| Compound | Space group | Functional | Result |
|---|---|---|---|
| orthorhombic SrAgAsO₄ | Cmcm | r2SCAN with spin–orbit coupling | spin splitting of the valence band 0.00 meV; k-linear spin-splitting coefficient of the valence band 0.00 eV Å; spin splitting of the conduction band 0.00 meV; coefficient α of the linear-in-k spin splitting in the conduction band 0.00 eV Å |
| triclinic RbSe₃S | P1̄ | r2SCAN+rVV10 | principal EFG component Vzz at the Rb site 2.28 ×10²¹ V/m²; EFG asymmetry (Rb) 0.46; Rb quadrupolar coupling magnitude 7.35 MHz; highest Rb NQR frequency 3.80 MHz; principal EFG component Vzz at the S site 19.5 ×10²¹ V/m²; EFG asymmetry (S) 0.80 |
| Rb2NpTaS6 | R-3m | r2SCAN+rVV10 | V/N 26.5 Å3/atom |
| Na3Mg2US6 | C2/m | DFT (r2SCAN) | shear modulus 30.5 GPa; elastic modulus 76.2 GPa; Poisson's ratio 0.25; density ρ 3.66 g/cm³; K 50.3 GPa; universal anisotropic index 0.12 |
| monoclinic K₂Pb₂SeS₂ | C2/m | r2SCAN+rVV10 | E_hull 120 meV per atom; atomization energy per atom 3.29 eV/atom; density ρ 4.69 g/cm³; SOC-corrected formation energy -0.821 eV/atom |
| GeAs | I4mm | DFT (r2SCAN) | As quadrupolar coupling magnitude 36.3 MHz; highest As NQR frequency 18.2 MHz |
| CuNiFe4O8 | C2/m | r2SCAN+U shifted to the HSE06 gap | calculated absorption threshold measured from the band-gap energy 0.03 eV; direct absorption onset at α = 10 μm⁻¹ 2.72 eV; direct absorption coefficient at 589 nm 0.00 per μm; limiting efficiency of a 0.5-micrometre-thick solar cell based on the direct absorption spectrum 12.0 % |
| cubic FrSnBr₃ | Pm3̄m | r2SCAN+rVV10 | Bader volume averaged over Fr sites 47.4 Å3; Bader volume averaged over Sn sites 21.9 Å3; Bader volume averaged over Br sites 41.1 Å3 |
| orthorhombic Sc₂ZrMoO₈ | Cmmm | hybrid DFT (HSE06) | calculated energy band gap 2.92 eV |
| orthorhombic LaGeSi | Imma | DFT (r2SCAN) | La 5d orbital occupancy per atom 2.2; lanthanum 5d band centre (filled states only, Fermi level at zero) -2.63 eV; La 4f orbital occupancy per atom 0.2; lanthanum 4f band centre (filled states only, Fermi level at zero) -1.52 eV; Ge 4s orbital occupancy per atom 1.3; germanium 4s band centre (filled states only, Fermi level at zero) -8.88 eV |
| monoclinic PrCoC₂ | Cc | DFT (r2SCAN) | total magnetization excluding 4f moments 0.00 μB per formula unit |
| orthorhombic Ba₄SrPt | Cmcm | DFT (r2SCAN) | V/N 54.9 Å3/atom |
| hexagonal ScNiIn | P6̄2m | DFT (r2SCAN) | reflectance trough wavelength 700 nm; minimum reflectance of the dip 52 % |
| tetragonal Fr₂CdBr₂Cl₂ | I4/mmm | r2SCAN+rVV10 | mean Bader effective charge QB of Fr 0.86 e; mean Bader effective charge QB of Cd 1.17 e; mean Bader effective charge QB of Br -0.72 e; mean Bader effective charge QB of Cl -0.73 e |
| Zr2CoCu | Amm2 | DFT (r2SCAN) | Zr 4d orbital occupancy per atom 3.2; zirconium 4d band centre (filled states only, Fermi level at zero) -2.06 eV; Co 3d orbital occupancy per atom 7.8; cobalt 3d band centre (filled states only, Fermi level at zero) -2.07 eV; Cu 3d orbital occupancy per atom 9.6; copper 3d band centre (filled states only, Fermi level at zero) -3.86 eV |
| rhombohedral Mg₄Pd₅Sn₄ | R3m | DFT (r2SCAN) | abs. cross section per particle volume (small sphere in water, 400–700 nm) 37 μm²/μm³; abs. cross section per particle volume (small sphere in water, 700–1350 nm) 2.1 μm²/μm³ |
| monoclinic Tl₃Nd₂YTe₆ | C2/m | r2SCAN+rVV10 | electron DOS mass mde 2.3 m0; effective DOS Nc (T = 300 K) 8.6e+19 cm⁻³; spacing of the two lowest CBs 0.13 eV; effective mass (holes) 0.22 m0; hole density-of-states effective mass 0.22 m0; NV (300 K) 2.5e+18 cm⁻³ |
| rhombohedral Ba₄Nb₂TeO₁₂ | R3m | hybrid DFT (HSE06) | calculated energy band gap 4.43 eV |
| Hf2SiP3 | P-4m2 | DFT (r2SCAN) | unscreened Drude plasma energy 4.13 eV; smallest eigenvalue of the unscreened plasma frequency tensor 1.92 eV; lowest plasmon energy 20.06 eV; total solar absorptance of an opaque surface 49 %; T_lum (film thickness 10 nm) 25 %; bandwidth of hyperbolic dispersion 0.00 eV |
| Sr3Pd2Sn7 | Cmmm | DFT (r2SCAN) | stiffness coefficient c11 90.6 GPa; stiffness coefficient c12 45.6 GPa; stiffness coefficient c13 34.6 GPa; stiffness coefficient c22 101 GPa; stiffness coefficient c23 36.3 GPa; stiffness coefficient c33 80.8 GPa |
| orthorhombic RbLiCoO₃ | Cmcm | r2SCAN+U | E(VB) − E(VB−1) in the spin channel of the valence-band maximum 0.27 eV |
| tetragonal MgAl₂Se₄ | I4̄ | r2SCAN+rVV10 shifted to the HSE06 gap | direct absorption onset at α = 1 μm⁻¹ 3.85 eV; calculated absorption threshold measured from the band-gap energy 0.07 eV; direct absorption onset at α = 10 μm⁻¹ 4.52 eV; direct absorption coefficient at 589 nm 0.00 per μm; limiting efficiency of a 0.5-micrometre-thick solar cell based on the direct absorption spectrum 0.2 % |
| cubic IrSi₆₄ | P4̄3m | DFT (r2SCAN) | E_form 0.03 eV/atom |
| monoclinic CdI₂Cl₈ | C2/c | r2SCAN+rVV10 | principal EFG component Vzz at the Cd site -7.27 ×10²¹ V/m²; EFG asymmetry (Cd) 0.07; principal EFG component Vzz at the I site -176 ×10²¹ V/m²; EFG asymmetry (I) 0.05; I quadrupolar coupling magnitude 2931 MHz; highest I NQR frequency 879 MHz |